Calculated properties

Crystal & System & Functional & Remark & Lower bound on log10 of the ratio of uptake rates, Ru(0001) to SiO₂, at 250 °C & Lower bound on log10 of the ratio of uptake rates, Ru(0001) to SiO₂, at 350 °C & Upper limit of the log10 uptake-rate ratio Ru(0001)/SiO₂ at 250 °C & Upper limit of the log10 uptake-rate ratio Ru(0001)/SiO₂ at 350 °C \\
\hline
pristine Ru(0001) compared to a-SiO₂ with a surface OH density of 4.1 per nm² & initial uptake of tricarbonyl(trimethylenemethane)ruthenium after the inhibitor butylamine (100 Pa; a full layer wherever it stays), at 10 Pa precursor & transition-state theory on optB88-vdW//r2SCAN+rVV10 (no better than guessing on published processes) & r2SCAN+rVV10 missed its lab check on sticking probabilities; first steps on ideal surfaces, not a film's selectivity; one patch of a glass that a learned potential made; the limits are for a further step that takes 1 s or no time; the reference surface relaxed to a lower form; the slab has a lower form; this approach missed its lab check on selectivity; uptake on Ru(0001) is rough & 0.6 & 0.6 & 2.9 & 4.5 \\